DFT results

ScPb2VO6 in P4/mmm by PET-OMat-S (machine-learned potential) => lowest zone-centre optic mode frequency (negative when imaginary) -411.4 cm⁻¹
rock-salt LaS in Fm-3m, +2% biaxial strain in the (001) plane, other dimensions held by PET-OMat-S (machine-learned potential) => lowest zone-centre optic mode frequency (negative when imaginary) 224.9 cm⁻¹
Mg2Cd2CaZnSe6 in No. 8 by MACE-MPA-0+D3(BJ) (machine-learned potential) => lowest zone-centre optic mode frequency (negative when imaginary) 23.43 cm⁻¹
ordered AlP0.5As0.5 in No. 160 by SevenNet-l3i5 (machine-learned potential) => lowest zone-centre optic mode frequency (negative when imaginary) 90.14 cm⁻¹
Ge3Si in P-4m2, -2% biaxial strain in the (100) plane by DFT (r2SCAN) => lowest zone-centre optic mode frequency (negative when imaginary) 90.54 cm⁻¹
Ni2Au3Al3 in P4mm by MACE-MPA-0 (machine-learned potential) => lowest zone-centre optic mode frequency (negative when imaginary) 49.68 cm⁻¹
InBPAs in R3m by PET-OMat-S+D3(BJ) (machine-learned potential) => lowest zone-centre optic mode frequency (negative when imaginary) 76.12 cm⁻¹
ordered Al0.25In0.5Ga0.25As in No. 111, uniaxial strain ε = +1.6% along [001] by DFT (PBEsol) => lowest zone-centre optic mode frequency (negative when imaginary) 49.01 cm⁻¹
GeSi2 in P3m1 by PET-OMat-S (machine-learned potential) => lowest zone-centre optic mode frequency (negative when imaginary) 75.33 cm⁻¹
neodymium iron sulfide (NdFeS3) in No. 221 by PET-OMat-S (machine-learned potential) => lowest zone-centre optic mode frequency (negative when imaginary) -144.4 cm⁻¹
MoSeTe in No. 186, +0.5% isotropic strain within the (0001) plane by PBE+D3(BJ) => lowest zone-centre optic mode frequency (negative when imaginary) 30.93 cm⁻¹
hexagonal close-packed Ag by DFT (r2SCAN) => lowest zone-centre optic mode frequency (negative when imaginary) 64.46 cm⁻¹